bare Rh(111), band of the umbrella of CH3 bonded to two Rh (mixed with the antisymmetric deformation of CH3 bonded to two Rh; one mode per cell) at the reacting site after the step AlMe3 → AlMe2* + Me*, 1.0 nm² cell; r²SCAN+rVV10 (remark: such values missed their lab check in r2SCAN+rVV10; the product may have lower forms); band position (harmonic approximation) 1328 cm⁻¹; ν̃_harm with H replaced by ²H 989 cm⁻¹
substitutional Ru on Al sites at the Σ3 (111)[1-10] STGB in CsCl-structured NiAl, 7.04 solute atoms per nm²; LAK + Landauer transport (remark: the same calculation in r2SCAN missed its lab check on pure metals' clean boundaries; may not be converged); increase in resistance-area product over the clean boundary -0.073 fΩ m²; area-normalized resistance 0.645 fΩ m²; mean probability of electron backscattering at the interface 41.0 %; area-normalized Landauer conductance 0.6359 ×10¹⁵ S/m²
hexagonal La2O3 [P-3m1], Si on La's site next to interstitial O, charge -1, on the O site with 4 La at 2.37 to 2.45 Å, atom: Si with 4 O at 1.63 to 1.68 Å, part of the defect; r²SCAN ΔSCF (remark: such values missed their lab check; the frozen core may make Si's shifts 10 to 20% too large); Si 2p XPS chemical shift vs. Si on the La site (q = +1) -0.55 eV; initial-state Si 2p binding-energy shift with respect to the Si_La defect with charge +1 -0.52 eV; final-state contribution to the Si 2p core-level shift relative to Si on the La site in charge state +1 -0.03 eV
thermal Ru(cymene)(chd)/O<sub>3</sub>/H<sub>2</sub> ALD process for Ru on Ru(10-15), doses: 10 Pa for 2 s then 100 Pa for 10 s then 100 Pa for 10 s, with 5 s purges, chd: 1,3-cyclohexadiene, cymene: p-cymene; a mean-field microkinetic model on rev-vdW-DF2 (worse than guessing on published processes) (remark: this model missed its lab check; every site acts as a step edge in the model; the precursor already loosens a ligand as it lands; the model has no sink for the precursor's carbon, so any that stays limits growth; by-products leave only because the model's crowding weakens their binding; self-limited growth; not yet steady); net GPC (Ru, 200 °C) 0.24 atoms/nm²; net GPC (Ru, 300 °C) 2.4 atoms/nm²
the aqueous half-reaction [VOF(OH)2] + 2 H2O + H⁺ + e⁻ ⇌ [VOF(OH)(H2O)3]; ωB97M-V/C-PCM//B3LYP-D4 with no outer waters (remark: the same calculation in ωB97M-V/SMD missed its lab check); E° vs SHE 0.59 V
pristine Cu(111), surface Cu atom (bonded to H and 9 Cu, and to Si of the adsorbate; level with the adsorbate-free surface's top heavy atom; one of 2 alike) beside intact adsorbed SiH3(NEt2), coverage 1.14 per nm²; r²SCAN on r²SCAN+rVV10 geometries; Bader effective charge of copper in the ground state -0.03 e; atoms-in-molecules (AIM) charge on Cu with the core vacancy present and its charge counted 0.49 e
HZO [Pc], C on the O site complexed with Y on the Hf site, polar orthorhombic phase, Hf and Zr in alternate (001) planes, charge -1, on the O site with 2 Hf at 2.12 to 2.24 Å and 2 Zr at 2.15 to 2.26 Å, atom: Y with 7 O at 2.22 to 2.98 Å and 1 C at 2.45 Å, part of the defect; PBEsol ΔSCF on r²SCAN geometries (remark: such values missed their lab check, which had only other elements); Y 3d XPS chemical shift vs. Y on the Hf site (q = -1) 0.09 eV
α-cristobalite SiO<sub>2</sub>(101) slab bearing 4.9 single silanols (≡Si-OH) per square nanometer of surface, band of the umbrella of CH3 bonded to N (6 modes per cell) at the reacting site after the step O-H* + HfCp(NMe2)3 → O-Hf(NMe2)3* + CpH, 1.6 nm² cell; r²SCAN+rVV10 (remark: such values missed their lab check in r2SCAN+rVV10; the product may have lower forms); harmonic vibrational frequency of the band's lowest mode 1420 cm⁻¹; maximum harmonic wavenumber among the band's modes 1453 cm⁻¹
amorphous 4:1:1 indium-gallium-zinc oxide, In atom (bonded to 5 O; to 6 O without the defect; 2.54 Å from the defect) at an O vacancy (charge +2; the missing O was bonded to 3 In; nearest metals In at 2.3 Å, In at 2.5 Å, In at 2.8 Å, In at 3.0 Å and In at 3.1 Å); r²SCAN (remark: such values missed their lab check, which had only other elements; a learned potential made the glass); nuclear quadrupole interaction constant C_Q(¹¹⁵In) 128 MHz; electric-field-gradient (EFG) asymmetry η 0.57
initially bare monoclinic HfO2(-111), then modified (O replaced by S: 3.1 per nm²), recoil ejection of S from the surface, kick along the outward normal to the S atom, which has 2 S-Hf bonds to the surface and is outermost, 1.31 nm² cell at 0 K, one trajectory after a recoil of 7.964 eV; r²SCAN molecular dynamics; instantaneous restoring force experienced by S at time 95.75 fs 0.35 eV/Å
Rh(110)/HfO<sub>2</sub>(100)/Rh(110) heterostructure in short circuit with HfO<sub>2</sub> in the P42/nmc phase, 8 cation planes thick, clamped to the polar phase's lattice, pseudocubic indices, fourfold axis in the plane along the polar phase's long axis, fcc Rh strained to fit the film, abrupt single-domain model; PBEsol on r²SCAN+rVV10 geometries (remark: not checked against measurements); energy measured from that of the same MIM capacitor with a polar film 74 meV per formula unit; interface and electrostatic-field part of the energy difference from the polar capacitor -0.08 J m⁻²
MgZn3Se4 [P-43m], interstitial F, an ordered alloy, with the pure elements as reservoirs; r²SCAN with HSE06 band edges (remark: a lower state may be missing; not checked against measurements); defect formation enthalpy with the Fermi energy at midgap -2.56 eV; most stable charge state with the Fermi level at midgap -1 e
Sr-doped monoclinic Hf<sub>0.5</sub>Zr<sub>0.5</sub>O<sub>2</sub> (P21/c) with Sr on 3.12% of cation sites and charge-compensating vacancies on 1.56% of O sites, clamped to the polar phase's (111) plane at +3% biaxial strain, in its own lowest orientation, one quasi-random Zr16Hf15SrO63 cell; HSE06 on r²SCAN+rVV10 geometries (remark: not checked against measurements); highest occupied state relative to that of the polar Pca2_1 film (anion alignment) -0.08 eV; conduction-band offset relative to the polar Pca21 film (anion-aligned) -0.06 eV
clean C54-TiSi<sub>2</sub>(001) slab, Cl atom (bonded to Ti of the surface; Cl-surface Ti 2.26 Å; one of 2 alike) of reacted GeCl4 (split into Ge (on Si) and 4 × Cl (on Ti)), coverage 0.64 per nm²; r²SCAN on r²SCAN+rVV10 geometries (remark: the thin slab distorts; the surface is metastable, as it has a lower form; other products may be lower); Bader effective charge of chlorine in the ground state -0.61 e; atoms-in-molecules (AIM) charge on Cl with the core vacancy present and its charge counted -0.01 e; adsorbate's uptake of Bader electrons in response to core ionisation (overstates the charge transfer) 0.50
wurtzite polymorph of Al<sub>0.75</sub>Sc<sub>0.25</sub>N with 2.08 vacancies per 100 cation sites charge-balanced by 2.08 vacancies per 100 N sites, stress-free, one quasi-random Al35Sc12N47 cell; r²SCAN+rVV10; mean Sc charge state from Bader partitioning, positive for electron loss 1.89 e
the aqueous cleavage of the Si-Si bond of SiF3-SiH2CH3 (a cluster model of carbon-doped silicon) by OH⁻, 3 further explicit waters, etchant at 1 mol/L, associative path; r²SCAN-D4/SMD//B3LYP-D4 (remark: this method missed its lab check); Δ‡G at 25 °C (greatest increase from the reactants or any preceding local minimum) 90.0 kJ mol⁻¹; decadic logarithm of the Eyring–Polanyi rate per bond in s⁻¹ at 25 °C with etchant at 1 mol dm⁻³ -3.0
amorphous Ga-Zn-O with Ga:Zn = 1:1, O atom (bonded to 2 Ga and 2 Zn; 3.82 Å from the defect) at interstitial H (charge +1; as a hydroxyl; nearest metals Ga at 2.4 Å, Zn at 2.6 Å, Ga at 2.7 Å, Zn at 2.9 Å and Ga at 3.1 Å); r²SCAN (remark: such values missed their lab check; a learned potential made the glass); NQCC C_Q for ¹⁷O 2.60 MHz; electric-field-gradient (EFG) asymmetry η 0.30
SiH<sub>3</sub>CH<sub>3</sub>* dissociation to SiH<sub>2</sub>CH<sub>3</sub>* and H* on the Co/Si-terminated CoSi(100) surface at a preadsorbed CH<sub>2</sub>CHCH<sub>2</sub> coverage of 3.4 nm⁻², 1.17 nm² cell; harmonic transition-state theory on optB88-vdW//rev-vdW-DF2 (remark: the same calculation in rev-vdW-DF2 missed its lab check on clean surfaces' barriers; the layer rearranges into a higher form than its reference, and a lower one may exist; the barrier may be too high, as the path starts above the reactants' lowest state); log10 k<sub>f</sub>(200 °C) in s⁻¹ 9.0; log10 k<sub>f</sub>(300 °C) in s⁻¹ 9.7; log10 k<sub>f</sub>(400 °C) in s⁻¹ 10.2; log10(k<sub>rev</sub>/s⁻¹) at 300 °C, per site at unit coverages 10.4
amorphous 1:3:6 indium-gallium-zinc oxide, Zn atom (bonded to 4 O; 2.97 Å from the defect) at interstitial H (charge +1; as a hydroxyl; nearest metals Zn at 2.4 Å, Zn at 2.4 Å, Zn at 2.5 Å, Ga at 2.6 Å and Zn at 2.6 Å); r²SCAN (remark: such values missed their lab check; a learned potential made the glass); ⁶⁷Zn quadrupole coupling C_Q (eQV_zz/h) -14.4 MHz; electric-field-gradient (EFG) asymmetry η 0.76
N_O near the SiO<sub>2</sub>/Al<sub>0.25</sub>Ga<sub>0.75</sub>N polar-face interfaces, 5.6 Å into the amorphous SiO2 from interface 1, the metal face, (0001), of Al0.25Ga0.75N against SiO2, at a site bonded to 2 Si, Fermi level at the VBM of Al0.25Ga0.75N, against N2 molecules and O2 molecules; r²SCAN (remark: one site in one model; not checked against measurements); E<sub>f</sub> (q = +1) 5.14 eV; E<sub>f</sub> (q = 0) 4.98 eV; E<sub>f</sub> (q = -1) 6.97 eV
W(110), with half a layer of O in threefold hollows (2×1), surface W atom (bonded to 2 O and 10 W, and to O of the adsorbate; 1.1 Å below the adsorbate-free surface's top heavy atom) beside the adsorbed product of the step MeOH → OMe* + H* (MeOH dissociates at a bond to H), coverage 0.88 per nm²; r²SCAN+rVV10 (remark: the product may have lower forms); length of the shortest tungsten–oxygen bond 2.03 angstrom; length of the longest tungsten–oxygen bond 2.09 angstrom; minimum bond distance r<sub>min</sub>(W–W) 2.69 angstrom; maximum bond distance r<sub>max</sub>(W–W) 3.17 angstrom; bond length between surface W and adsorbate O 2.23 angstrom
orthorhombic zirconium disilicide [Cmcm], vacancy-mediated migration of Ni, on Zr's site, paired with a vacancy of Zr, axes c < a < b, rich limits set by the pure elements or spontaneous vacancies, ignoring other compounds; r²SCAN (remark: this method missed its lab check; diffusion in real samples may be far faster); activation energy for diffusion including vacancy formation in the zirconium-rich limit 6.31 eV; activation energy for diffusion including vacancy formation in the silicon-rich limit 4.73 eV
CHCHCHCC(a) → CCHCHCC(a) + H(a) on the Ir(100) facet; rev-vdW-DF2; stretched C-H bond length in the TS geometry (bond breaking) 1.56 angstrom; modulus of the imaginary harmonic frequency of the transition structure on a rigid slab 985 cm⁻¹; Q<sub>ads</sub>^TS (Bader, net) -0.66 e; change in forward activation energy on including zero-point energy -0.23 eV
Al self-diffusion along the coincidence interface of Al(111) with N-terminated TiN(111), matched at 13:12 surface cells, rotated by 16.1°, TiN strained by -1.7% and -1.7%; r²SCAN (remark: this method missed its lab check; an idealized interface; the clean interface may be only metastable); Q = E<sub>f</sub> + E<sub>m</sub> along [-101] (E<sub>f</sub> = 0 if no defect must form) 0.92 eV; Q = E<sub>f</sub> + E<sub>m</sub> along [1-21] (E<sub>f</sub> = 0 if no defect must form) 0.92 eV; activation energy in the easiest direction minus the bulk value -0.60 eV